formula & system & method & remark & energy of the transition state relative to the gas-phase reactant [eV] \\
\hline
HCOOH* → HCOO* + H* on Mo(110) precovered with 10.7 O/nm² & simulation cell of 1.12 nm² in the surface plane & RPBE//rev-vdW-DF2 & the layer has a lower arrangement that the search missed; counts from the reactant's rearranged layer; the top may be too high, as its layer is in a higher form than the reactant's; any barrier to entering the layer is left out & 0.90 \\